When Ag2Al2S2TeSe (space group No. 1) is calculated with DFT (r2SCAN), the average electron effective mass is 0.20 m₀.
We ran MACE-MPA-0+D3(BJ) (machine-learned potential) on Ba2HfZrO6 (space group Fm-3m) (-3% biaxial strain in the (001) plane) and found that its strain energy Es is 32.35 meV per atom and its mean in-plane stress σ∥ (positive = tensile) is -12.40 GPa.
We ran OFR2 on Hf2CSb (space group No. 194) and found that its density of states within about 0.2 eV of the Fermi energy is 0.462 states/eV per atom.
We ran PBEsol+DMFT on Nb2SeS (space group No. 25) and found that its maximum long-time d-shell magnetic moment in the paramagnetic phase is 0.117 μB, its maximum equal-time d-shell moment is 1.728 μB and its mass enhancement m*/m is 1.121.
We ran DFT (r2SCAN) on RbNa2CuO2 (space group No. 139) and found that its density ρ is 3.728 g/cc, its nearest-neighbor distance averaged over all atoms is 2.188 Å, its unit cell dimension a is 4.586 Å, its cell parameter along the c axis is 9.617 Å and its average distance from the Rb site to its 22 nearest neighbors is 3.418 Å.
We ran hybrid DFT (HSE06) on Sc2InO (space group No. 166) and found that its E_f is -1.7 eV atom⁻¹.
When HfAuAl (space group No. 194) is calculated with PET-OMat-S (machine-learned potential), the Voigt–Reuss–Hill shear modulus is 52.85 GPa, the modulus of elasticity (Hill average) is 138.6 GPa, the ΔE relative to F-43m is -28.73 meV per atom, the isotropic Poisson ratio (VRH) is 0.311, the aggregate compressional wave velocity VP is 3.954 km/s and the polycrystalline transverse sound velocity is 2.071 km/s.
When Si3N2O3 (space group Cmcm) is calculated with DFT-PBEsol, the mh* (harmonic average over directions) is 0.902 m₀, the Voigt–Reuss–Hill shear modulus is 131.7 GPa, the modulus of elasticity (Hill average) is 332.7 GPa, the isotropic Poisson ratio (VRH) is 0.264 and the aggregate compressional wave velocity VP is 10.44 km/s.